DFT results

HSE06 on r2SCAN geometries predicts that a Ga atom (bonded to 4 O; 3.02 Å from the defect) at interstitial H (charge -1; as a hydroxyl; nearest metals Zn at 2.4 Å, Zn at 2.6 Å, In at 2.8 Å, In at 2.8 Å and In at 2.9 Å) in amorphous-phase InGaZnO₄ (remark: such values missed their lab check; a learned potential made the glass; it may ionize in a larger cell; metals trap two of the electrons, and in HSE06 such forms are almost never as stable as charge +1) has a ⁷¹Ga quadrupolar coupling constant C_Q of 18.7 MHz.